DFT results

1. ordered Hf₀.₇₅Ti₀.₂₅S₁.₂₅Se₀.₇₅ (Cm), ultrathin sheet, 1 layer: LDA hole mass (harmonic mean over directions) 0.373 m_e
2. ZnNiLa₂O₆ (R3̄), (112̄0) surface, 8.2 Å film: LDA ionization energy 6.32 eV
3. Nb₂BGe (P6₃/mmc), neutral Ge vacancy, 32-atom cell, from the pure elements: WC (remark: doubtful: it includes the strain energy of another functional's geometry) formation energy 2.87 eV
4. Sn3PtS4Se4 (Pm), neutral O interstitial, 24-atom cell, from the pure elements: PBEsol (remark: doubtful: it includes the strain energy of another functional's geometry) formation energy -0.91 eV
5. NbY₄N₅ (I4), (110) surface, 10.6 Å film: LDA density of states within about 0.2 eV of the Fermi level 0.295 states/eV per atom
6. InPt₃ (P6₃/mmc): LDA density of states within about 0.2 eV of the Fermi level 0.852 states/eV per atom
7. AlPd₆Hf (P4/mmm), substitutional Ni on the Pd site (next to 4 Hf and 8 Pd), 1 in 24: r2SCAN+rVV10 density of states within about 0.4 eV of the Fermi level 0.443 states/eV per atom
8. Ag₆Au₂Mn (C2/m), (001) surface, 12.1 Å film: HLE17 work function 4.61 eV
9. InPtCoHf (R3m), neutral Co vacancy, 32-atom cell, from the pure elements: PET-OMat-S (machine-learned potential) formation energy -0.05 eV
10. In5P4Sb (Imm2), (010) surface, 10.6 Å film: LDA (remark: doubtful: it includes the strain energy of another functional's geometry) surface energy 0.77 J/m²
11. body-centered cubic sodium, (111) surface, 9.6 Å film: WC density of states within about 0.2 eV of the Fermi level 0.560 states/eV per atom
12. HfCo4Al3 (P4/mmm), Zr substituting for Hf, 1 in 4: r2SCAN lattice constant a 4.139 Å, lattice constant c 5.832 Å, mean distance from the doped site to its 8 nearest neighbours 2.583 Å, change in volume per atom 0.288 %